DFT results

Compound  System  Functional  Remark  Fermi-level-independent charge state within the band gap of Si [e]
a regular Si-Si bond near the interface of SiO2 on Si(001) (model 2)  0.7 Å into the Si from interface 1, at a site bonded to 1 O + 3 Si  HISS  one site in one model; shallow levels aren't counted  0.00